GGA-PBE gives HfVO4 (P-421m) (+1% biaxial strain in the (001) plane) a net magnetic moment of 0.17 μB/atom. AM05 predicts that TiPtAl2 (Fm-3m) (under uniaxial strain of +1% in the [110] direction, other dimensions fixed) has a net magnetic moment of 0.49 μB/atom. HSE gives K3ErI6 (Fm-3m) a net magnetic moment of 0.30 μB/atom. PBE+D3(BJ) predicts that GaVTe4 (P-6m2) (remark: doubtful: the cell's symmetry or starting geometry may have kept it from a lower structure) has a net magnetic moment of 0.14 μB/atom. r²SCAN predicts that SrV2TlO6 (P4/mmm) has a net magnetic moment of 0.11 μB/atom. PBE+U predicts that La2MoN2O2 (P-6m2) (at 2.5 GPa) has a net magnetic moment of 0.15 μB/atom. GGA-PBE predicts that Pb2ZrRuO6 (I4mm) has a net magnetic moment of 0.20 μB/atom. WC gives a 2D sheet of TiVO4 a net magnetic moment of 0.17 μB/atom. DFT-LDA predicts that MnMoN2 (P6_3/mmc) has a net magnetic moment of 0.53 μB/atom. GGA-PBE predicts that CsKFe4As4 (Cmmm) (-2.25% [100] uniaxial strain) has a net magnetic moment of 0.33 μB/atom. GGA-PBEsol predicts that Fe9PtNi2 (P4/mmm) (pressure: 10 GPa) has a net magnetic moment of 1.29 μB/atom. HSE predicts that ilmenite-type MnNiO3 (R-3) has a net magnetic moment of 0.20 μB/atom. Experiment gives it a saturation moment per atom of 0.152 μB (0 K). HSE03 predicts that SbFeO2F2 (C2/c) has a net magnetic moment of 0.00 μB/atom. HSE gives LaBi2FeO6 (R3) a net magnetic moment of 0.50 μB/atom. GGA-PBE predicts that TiVCu3Cd3 (P4mm) has a net magnetic moment of 0.07 μB/atom. HSE gives MnZn (Pm-3m) a net magnetic moment of 1.95 μB/atom.